Calculated properties

amorphous Si3N4 with 4.3 NH2 and 4.3 NH per nm², reaction N-H* + HfCp(NMe2)3 → N-Hf(C5H5)(NMe2)2* + HNMe2 (HfCp(NMe2)3 = (cyclopentadienyl)tris(dimethylamido)hafnium) at a full inhibitor layer of butanal (bound by butanal → C4H8O*; 0.9 per nm²), 1.16 nm² cell, gas at 10 Pa by transition-state theory on r2SCAN+rVV10 (remark: not checked against measurements; its edge-sharing tetrahedra may be unusually reactive; one patch of a glass that a learned potential made; the slab has a lower form; with estimated vibrations) → log10 of the net turnover frequency in s⁻¹ at 150 °C, neglecting competing reactions 0.4, log10 of the net turnover frequency in s⁻¹ at 250 °C, neglecting competing reactions -0.5, log10 of the net turnover frequency in s⁻¹ at 350 °C, neglecting competing reactions -1.1
bare (110) face of molybdenum, reaction C2H5S* → C2H5* + S* at a full inhibitor layer of ethanethiol (bound by EtSH → C2H5S* + ½ H2; 5.9 per nm²), 1.54 nm² cell by transition-state theory on r2SCAN+rVV10 (remark: this method missed its lab check on layers' densities and losses; the loss may only thin the layer; the product can fall back, so it assumes a further step that takes 1 s; the products may lie far above their lowest places) → log10 of the net turnover frequency in s⁻¹ at 150 °C, neglecting competing reactions -1.5, log10 of the net turnover frequency in s⁻¹ at 250 °C, neglecting competing reactions -1.2, log10 of the net turnover frequency in s⁻¹ at 350 °C, neglecting competing reactions -1.0, log10 of the net turnover frequency in s⁻¹ at 450 °C, neglecting competing reactions -0.9
bare (110) face of tungsten, reaction HfCl4 → HfCl3* + Cl* at a full inhibitor layer of isopropanol (bound by iPrOH → C3H7O* + ½ H2; 4.0 per nm²), less one molecule per cell,, 1.48 nm² cell, gas at 10 Pa by transition-state theory on optB88-vdW//r2SCAN+rVV10 (remark: not checked against measurements; an unconfirmed saddle; with estimated vibrations) → log10 of the net turnover frequency in s⁻¹ at 150 °C, neglecting competing reactions 4.2, log10 of the net turnover frequency in s⁻¹ at 250 °C, neglecting competing reactions 4.1, log10 of the net turnover frequency in s⁻¹ at 350 °C, neglecting competing reactions 3.7
bare (0001) face of ruthenium, reaction [C4H11O3P]* + Ru(dmbd)(CO)3 → [C4H11O3P]Ru(dmbd)(CO)2* + CO (Ru(dmbd)(CO)3 = tricarbonyl(2,3-dimethylbutadiene)ruthenium) at a full inhibitor layer of butylphosphonic acid (bound by BuPO3H2 → PC4H10O3* + ½ H2; 5.7 per nm²), 1.57 nm² cell, gas at 10 Pa by transition-state theory on rev-vdW-DF2//r2SCAN+rVV10 (remark: not checked against measurements; from a constrained structure, not a true saddle; the final products' energy is unknown; the reference layer relaxed to a lower form; with estimated vibrations) → log10 of the net turnover frequency in s⁻¹ at 150 °C, neglecting competing reactions -83.0, log10 of the net turnover frequency in s⁻¹ at 250 °C, neglecting competing reactions -67.7, log10 of the net turnover frequency in s⁻¹ at 350 °C, neglecting competing reactions -57.3
methylated a-SiO₂ (SiOCH model) with 2.8 Si-CH₃ and 1.4 OH per nm², reaction O-H* + benzaldehyde → O-(benzaldehyde·H)*, 1.45 nm² cell, gas at 10 Pa by transition-state theory on ωB97M-V//r2SCAN+rVV10 (remark: r2SCAN+rVV10 missed its lab check on sticking probabilities; a lower, reacted state exists; one patch of a glass that a learned potential made; the product can fall back, so it assumes a further step that takes 1 s; the slab may have a lower form) → log10 of the net turnover frequency in s⁻¹ at 150 °C, neglecting competing reactions -12.5, log10 of the net turnover frequency in s⁻¹ at 250 °C, neglecting competing reactions -10.4, log10 of the net turnover frequency in s⁻¹ at 350 °C, neglecting competing reactions -10.0, log10 of the net turnover frequency in s⁻¹ at 450 °C, neglecting competing reactions -10.5
a-HfO₂ with a surface OH coverage of 6.7 per nm², reaction O-H* + Hf(MeCp)2Me2 → O-Hf(MeCp)Me2* + MeCpH (Hf(MeCp)2Me2 = dimethylbis(methylcyclopentadienyl)hafnium) at a full inhibitor layer of butanethiol (bound by BuSH + OH* → C4H9S* + H2O; 3.3 per nm²), 1.19 nm² cell, gas at 10 Pa by transition-state theory on r2SCAN+rVV10 (remark: not checked against measurements; a higher saddle may lie on the way; a surface atom is drawn up, over an unknown barrier; an unconfirmed saddle; one patch of a glass that a learned potential made; the separated products may be too high; with estimated vibrations) → log10 of the net turnover frequency in s⁻¹ at 150 °C, neglecting competing reactions -29.6, log10 of the net turnover frequency in s⁻¹ at 250 °C, neglecting competing reactions -24.4, log10 of the net turnover frequency in s⁻¹ at 350 °C, neglecting competing reactions -20.9
a-Al₂O₃ with a surface OH coverage of 7.2 per nm², reaction [C2H3O2]* + MoOCl4 → Cl* + [C2H3O2]MoOCl3* at a full inhibitor layer of acetic acid (bound by AcOH + OH* → C2H3O2* + H2O; 5.4 per nm²), 1.11 nm² cell, gas at 10 Pa by transition-state theory on HSE06-D3(BJ)//r2SCAN+rVV10 (remark: not checked against measurements; an unconfirmed saddle; one patch of a glass that a learned potential made; other bonds change too; the product can fall back, so it assumes a further step that takes 1 s; the reference layer relaxed to a lower form; the slab has a lower form; with estimated vibrations) → log10 of the net turnover frequency in s⁻¹ at 250 °C, neglecting competing reactions -18.3, log10 of the net turnover frequency in s⁻¹ at 400 °C, neglecting competing reactions -17.3, log10 of the net turnover frequency in s⁻¹ at 550 °C, neglecting competing reactions -16.6
bare (111) face of copper, reaction [I]* + HfCl4 → Cl* + [I]HfCl3 at a full inhibitor layer of iodoethane (bound by EtI → C2H5* + I*; 2.7 per nm²), 1.48 nm² cell, gas at 10 Pa by transition-state theory on optB88-vdW//r2SCAN+rVV10 (remark: not checked against measurements; from a constrained structure, not a true saddle; the products lie above the transition state; the top may be a constrained point on the way into the layer; with estimated vibrations) → log10 of the net turnover frequency in s⁻¹ at 150 °C, neglecting competing reactions -6.6, log10 of the net turnover frequency in s⁻¹ at 250 °C, neglecting competing reactions -4.5, log10 of the net turnover frequency in s⁻¹ at 350 °C, neglecting competing reactions -3.0